DFT results

Within r2SCAN, ordered Ga<sub>0.8</sub>Al<sub>0.2</sub>P<sub>0.6</sub>As<sub>0.4</sub> [R3m] (-1.5% (10-10) biaxial strain) is found to have a total (electronic + ionic) dielectric constant of 11.4. lanthanum cobalt boride (LaCo<sub>3</sub>B<sub>2</sub>) [P6/mmm] was studied in PBEsol, where its average DOS within approximately ±0.4 eV of the Fermi level equals 0.621 states/eV per atom and its ω<sub>max</sub>(Γ) of the simulation cell equals 613.9 cm⁻¹. FePdPt<sub>2</sub> intermetallic [P4/mmm] (+1.5% [110] uniaxial strain, lateral dimensions fixed) was studied in N12 (remark: doubtful), where its spin polarisation near the Fermi level equals -51.01 %. As measured, unstrained ZnTe (F-43m) has a thermal conductivity of 0.18 W/(cm K) (300 K, lattice part). As measured, unstrained ZnTe (cubic, F-43m) has a thermal conductivity of 0.18 W/(cm K) (300 K). Within r2SCAN, ZnTe [F-43m] (+1.5% biaxial strain in the (111) plane) is found to have an average lattice thermal conductivity at 300 K of 15.29 W/(m K), a κ<sub>L</sub> (⊥ c, 300 K) of 14.70 W/(m K), a lattice thermal conductivity in the c direction at 300 K of 16.45 W/(m K) and an orientation-averaged phonon thermal conductivity at 300 K for isotopically pure material of 15.91 W/(m K). ordered In<sub>0.5</sub>Al<sub>0.5</sub>Sb [R3m] (+1.6% [11-20] uniaxial strain, lateral dimensions fixed) was studied in HSE06, where its ⟨d<sub>NN</sub>⟩ equals 2.730 Å, its distance from antimony to the closest atom in its first coordination shell equals 2.672 Å and its maximum distance from Sb to its first-shell neighbors equals 2.843 Å. Within HSE06, lead hafnium zirconium oxide (Pb<sub>3</sub>Hf<sub>2</sub>ZrO<sub>9</sub>) [P3m1] is found to have a ΔE<sub>f</sub> of -2.56 eV per atom. iron antimonide (Fe<sub>2</sub>Sb) [P4/nmm] was studied in WC, where its total magnetic moment per atom equals 1.61 μB per atom. Within LDA, lithium beryllium phosphide (LiBeP) [R-3m] is found to have a m<sub>h</sub>* (harmonic average over directions) of 0.333 mₑ.